MoPd3Cu2 in P4/mmm, No. 123 | DFT (r2SCAN) | volume-specific absorption cross-section σ_abs/V of a small sphere in H₂O (400–700 nm) 12 μm²/μm³ | volume-specific absorption cross-section σ_abs/V of a small sphere in H₂O (700–1350 nm) 3.8 μm²/μm³
Ti3NiPt2Ga2Al in Amm2, No. 38 | DFT (r2SCAN) (remark: metallic, and in good metals electrons carry most of the heat) | bulk-to-shear modulus ratio 2.25 | P-wave velocity V_P 5.36 km/s | v_t 2.83 km/s | average sound velocity 3.16 km/s | T_D 383 K | κ_min 1.0 W/m-K
YbZn11 in I41/amd, No. 141 | DFT (r2SCAN) | R(450 nm) 73 % | R(550 nm) 72 % | R(633 nm) 69 % | R(650 nm) 69 %
VMo2B4 in Immm, No. 71 | DFT (r2SCAN) | real part of the dielectric constant at a wavelength of 633 nm -8.5 | imaginary part of the dielectric function at 633 nm 18